DFT results

## HgZnSeS [R3m], (11-20) surface
r²SCAN results
ionisation energy: 5.49 eV

## (100)-oriented HfSiO4 surface [#141]
r2SCAN+rVV10 results
ionisation energy: 7.81 eV

## (001)-oriented PbY2Te4 surface [#10]
r2SCAN+rVV10 results
ionisation energy: 4.57 eV

## alpha-Ga2O3 [R-3c], (0001) surface
r²SCAN results
ionisation energy: 6.99 eV

## CsYZnTe3 [Cmcm], (010) surface
r²SCAN results
ionisation energy: 2.92 eV

## (121)-oriented orthorhombic perovskite TmRhO3 surface
r2SCAN+rVV10 results
remark: 4f levels left out
ionisation energy: 5.23 eV

## (001)-oriented SrSeO4 surface [#88]
r2SCAN+rVV10 results
ionisation energy: 7.52 eV

## (100)-oriented CaMgF4 surface [#14]
r²SCAN results
ionisation energy: 7.92 eV

## (11-20)-oriented LuInO3 surface [#185]
r²SCAN results
ionisation energy: 5.95 eV

## SiTe2 [I-42d], (101) surface
r2SCAN+rVV10 results
ionisation energy: 5.44 eV

## (110)-oriented Tl2MnSnTe4 surface [#121]
r²SCAN results
ionisation energy: 4.70 eV

## (01-12)-oriented rh-In2O3 surface
r²SCAN results
ionisation energy: 6.17 eV
expt.: In2O3 (Ia-3): ionisation energy = 8.15 eV

## (100)-oriented Cu4(SO4)Te surface [#198]
r²SCAN results
ionisation energy: 5.66 eV

## (121)-oriented tetragonal PdS surface
r²SCAN results
ionisation energy: 5.78 eV

## (110)-oriented inverse trirutile Cr2WO6 surface [#136]
r2SCAN+U results
ionisation energy: 6.78 eV

## (111)-oriented cubic Y2O3 surface
r²SCAN results
ionisation energy: 5.65 eV

## (0001)-oriented SrMg5Sb4 surface [#164]
r2SCAN+rVV10 results
ionisation energy: 4.18 eV

## (120)-oriented CsGeB3O7 surface [#33]
r²SCAN results
ionisation energy: 5.91 eV

## (100)-oriented SiS2 surface [#14]
r2SCAN+rVV10 results
ionisation energy: 6.79 eV

## (100)-oriented Sr3Zr2O7 surface [#63]
r²SCAN results
ionisation energy: 4.33 eV

## CsCd4As3 [P4/mmm], (001) surface
r²SCAN results
ionisation energy: 2.03 eV

## BaCaSn [Pnma], (101) surface
r2SCAN+rVV10 results
ionisation energy: 2.63 eV

## TlIn2GaSe4 [I222], (011) surface
r2SCAN+rVV10 results
ionisation energy: 4.55 eV

## (201)-oriented BaZr(AsO4)2 surface [#12]
r2SCAN+rVV10 results
ionisation energy: 6.82 eV

## Na3LiWO5 [P-1], (110) surface
r²SCAN results
ionisation energy: 5.20 eV

## (001)-oriented ordered SnTe0.25S0.75 surface [#2]
r2SCAN+rVV10 results
ionisation energy: 4.37 eV

## (10-11)-oriented CaMg2F6 surface [#162]
r²SCAN results
ionisation energy: 8.66 eV

## (0001)-oriented As2Te2S surface [#166]
r2SCAN+D4 results
ionisation energy: 4.98 eV

## (11-2)-oriented Ba2BiNbO6 surface [#12]
r2SCAN+rVV10 results
ionisation energy: 5.74 eV

## (102)-oriented HfO2 surface [#137]
r²SCAN results
ionisation energy: 7.21 eV

## (100)-oriented NiSnF4 surface [#15]
r2SCAN+U results
ionisation energy: 6.17 eV

## (210)-oriented orthorhombic Y2TiO5 surface
r²SCAN results
ionisation energy: 6.58 eV